When Sn(NMe2)4 adsorbed on bare cubic TaN(100), distorted (coverage 0.65 per nm², reacted: split into SnC6H18N3 (on Ta) and C2H6N (on Ta), 1 Sn-N bond opened) is calculated with rev-vdW-DF2 (remark: the same calculation in r2SCAN+rVV10 missed its lab check; the thin slab distorts; the surface is metastable, as it has a lower form; other products may be lower), the reactive adsorption energy from the gas (negative if exothermic) is -5.75 eV. When an O atom (bonded to 2 In and 2 Ga; 3.46 Å from the defect) at interstitial H (charge +1; as a hydroxyl; nearest metals In at 2.5 Å, In at 2.7 Å, In at 2.7 Å, In at 2.9 Å and Ga at 2.9 Å) in amorphous phase of In-Ga-Zn-O with 3:2:1 cation stoichiometry is calculated with HSE06 on r2SCAN geometries (remark: such values missed their lab check; a learned potential made the glass), the ¹⁷O NMR quadrupolar coupling parameter C_Q is 3.94 MHz. We ran r2SCAN on Si_i diffusion in TiAlN2 (I41/amd) (an ordered alloy) and found that its QTAIM (Bader) net atomic charge of Si at the saddle point is 0.86 e, its m_Si at the TS is 0.0 Bohr magnetons, its saddle-point relaxation volume is 23.2 Å3, its minimum Si-N distance at the transition state is 1.73 Å, its minimum Si-Al distance at the transition state is 2.03 Å and its minimum Si-Ti distance at the transition state is 2.15 Å. We ran ωB97X-D3(BJ) on gaseous RuF(CO)4⁺ (singlet, cation of: tetracarbonylfluororuthenium) and found that its Hirshfeld charge q(Ru) is 0.54 e, its Hirshfeld charge q(F) is -0.28 e, its lowest net charge of one carbonyl ligand from Hirshfeld population analysis is 0.13 e and its maximum Hirshfeld partial charge among the CO ligands is 0.22 e. When the B interstitial at the Σ9 (221)[1-10] symmetric tilt GB of NiAl (CsCl structure) (4.06 solute atoms per nm²) is calculated with r2SCAN (remark: a lower structure may exist; the solute changed the boundary's structure), the minimum B-Ni distance is 1.94 Å, the minimum B-Al distance is 2.17 Å, the Bader charge of the B solute is -1.12 e and the grain boundary expansion relative to the clean boundary, measured along the boundary normal is 0.35 Å. We ran HSE06 on SrHg2In2 (I4/mmm) (r2SCAN structure) and found that its resistivity–mean free path product for transport along a, constant-λ approximation is 13.2 ×10⁻¹⁶ Ω m², its ρ₀λ product along c (constant mean free path approximation) is 18.0 ×10⁻¹⁶ Ω m² and its ratio λ/⟨σ⟩ of mean free path to direction-averaged conductivity (constant λ) is 14.5 ×10⁻¹⁶ Ω m². We ran r2SCAN+rVV10 on a free-standing (-101) film of 8 cation layers cut from monoclinic (P21/c) ZrO2 (with 1 NH3 taken up on each face per 35 Å² cell) (remark: the same calculation in HSE06 missed its lab check; sensitive to the arrangement of H; the k-mesh can miss a band edge) and found that its IE from the bulk valence band edge (two-face mean) is 5.62 eV. We ran r2SCAN + Boltzmann transport with a constant mean free path on Mg3Ir (P63/mmc) (r2SCAN structure) (remark: this method missed its lab check) and found that its ordinary R_H (B ∥ a, B → 0, 295 K) is 1.10 ×10⁻¹⁰ m³/C, its ordinary part of the weak-field Hall coefficient at 295 K for H//c (R_H < 0 if electron-like) is 1.14 ×10⁻¹⁰ m³/C and its orientationally averaged weak-field ordinary Hall coefficient at 295 K is 1.11 ×10⁻¹⁰ m³/C. We ran LDA on wurtzite AlN with Sc on 41.7% of the cation sites (stress-free, one quasi-random Al28Sc20N48 cell) and found that its a is 3.302 Å and its c lattice parameter is 4.843 Å. When a two-atom system of uncharged O and Se in free space (lowest electronic state found, relative to the separate atoms) is calculated with scalar-relativistic Hartree-Fock (remark: not checked against measurements), the two-body interaction energy at 0.15 Å separation is 9135.2 eV, the two-body interaction energy at 0.2 Å separation is 5244.1 eV, the two-body interaction energy at 0.25 Å separation is 3363.9 eV, the two-body interaction energy at 0.3 Å separation is 2253.8 eV, the two-body interaction energy at 0.35 Å separation is 1530.5 eV and the two-body interaction energy at 0.4 Å separation is 1069.0 eV. We ran r2SCAN+rVV10 on pseudomorphic Re/V(110) (2 monolayers) (remark: the slab's magnetism may be an artefact) and found that its WF is 5.54 eV, its nearest-neighbor distance from the first layer to substrate V is 2.60 Å, its average Bader charge of the first-layer atoms is -0.34 e, its absolute Hirshfeld spin moment per atom of the top layer is 0.00 Bohr magnetons and its d-band center of the topmost atomic layer (E_F = 0) is -1.20 eV. We ran HSE06 on r2SCAN geometries on an O atom (of a hydroxyl; neighbours Zn at 1.99 Å (which has 4 O), Ga at 2.05 Å (5 O), In at 2.24 Å (4 O); H at 0.977 Å; 0.98 Å from the defect) at interstitial H (charge -1; as a hydroxyl; nearest metals Ga at 2.3 Å, In at 2.4 Å, In at 2.4 Å, Zn at 2.5 Å and Ga at 2.5 Å) in amorphous phase of In-Ga-Zn-O with 2:2:1 cation stoichiometry (remark: such values missed their lab check; a learned potential made the glass; it may ionize in a larger cell; metals trap two of the electrons, and in HSE06 such forms are almost never as stable as charge +1) and found that its ¹⁷O NMR quadrupolar coupling parameter C_Q is -5.38 MHz and its η (EFG) is 0.72. We ran PBE0-D3(BJ)/SMD//B3LYP-D4 on the aqueous cleavage of the Ge-O bond of Ge(OH)3-OSi(OH)3 (a cluster model of SiGe's oxide) by H3PO4 (3 further explicit waters, etchant at 1 mol/L, associative path) (remark: this method missed its lab check) and found that its overall free-energy barrier ΔG‡ (25 °C, largest climb from the reactants or any earlier minimum) is 45.5 kJ mol⁻¹ and its log10 of the per-bond transition state theory rate in s⁻¹ at 25 °C in 1 M etchant is 4.8. When the gas-phase dissociative electron attachment e⁻ + HfO → Hf + O⁻ is calculated with r2SCAN-D4//ωB97X-D3(BJ) (remark: not checked against measurements; includes a large, rough spin-orbit shift; an atom's spin-orbit lowering may be too small), the 0 K thermochemical threshold energy is 6.74 eV. We ran harmonic transition-state theory on rev-vdW-DF2 on the reaction Al(Me-amd)(CH3)* → Al(Me-amd)* + CH3* on Al/Rh-terminated RhAl(110) (Me-amd: N,N'-dimethylacetamidinate) (remark: this method missed its lab check on barriers) and found that its log10 k_f(200 °C) in s⁻¹ is 5.9, its log10 k_f(300 °C) in s⁻¹ is 7.3, its log10 k_f(400 °C) in s⁻¹ is 8.2 and its log10 k_b (s⁻¹ per site, unit coverages) at 300 °C is 6.9. When a Ga2S3 monolayer in the α-In2Se3 structural family (at -4% biaxial strain, in a form with sixfold metals and the middle anion moved towards a lower metal, on the polar form's lattice) is calculated with PBEsol (remark: not checked against measurements), the energy relative to the polar phase is 51.90 meV per 5-atom cell.